DFT results

amorphous 57.5ZnO-14.4Ga2O3-10.6In2O3-17.5WO3 (mol%) by r2SCAN+rVV10 (remark: a learned potential made the glass; this method failed its lab check; its conductivities tend to be low) → Allen-Feldman thermal conductivity (100 K) 0.410 W/(m K), Allen-Feldman thermal conductivity (150 K) 0.524 W/(m K), Allen-Feldman thermal conductivity (200 K) 0.597 W/(m K), Allen-Feldman thermal conductivity (250 K) 0.648 W/(m K), Allen-Feldman thermal conductivity (400 K) 0.726 W/(m K), Allen-Feldman thermal conductivity (500 K) 0.750 W/(m K)
a-Al0.56Hf0.44O0.688N0.688 by r2SCAN+rVV10 (remark: a learned potential made the glass; this method failed its lab check; its conductivities tend to be low) → Allen-Feldman thermal conductivity (600 K) 0.988 W/(m K)